First-principles data

* Na4ZnAs2 (R-3m), biaxially strained by -2.4% in the (0001) plane: DFT-HSE06 minimum optical phonon frequency ω_min at the Γ point (imaginary modes negative) 41.66 1/cm
* Hg4ZnSe2Te3 (R3m): PET-OMat-S+D3(BJ) (machine-learned potential) minimum optical phonon frequency ω_min at the Γ point (imaginary modes negative) 16.35 1/cm